First-principles data

Compound; Space group; Functional; Result
(HF)3(NF3); P1, #1; r²SCAN+rVV10; V/N 10.7 Å³ per atom
YZrCu4Si4; P4/mmm, #123; r²SCAN; "ρ_calc 6.10 g/cc; energy above the convex hull of competing phases 12 meV atom⁻¹; atomization energy per atom 4.96 eV atom⁻¹; Fermi-level density of states 0.22 per eV per atom"